First-principles data

| formula | space group | theory | remark | alloy formation enthalpy from the Cm parent compounds Ga2Al2NP3 and Ga2Al2NAs3 [meV per atom] |
|---|---|---|---|---|
| Al2AsGa2NP2 | Cm, monoclinic | LDA | doubtful: it includes the strain energy of another functional's geometry | -10.49 |
| Al2As2Ga2NP | Cm, monoclinic | GFN1-xTB (tight binding) | - | -10.05 |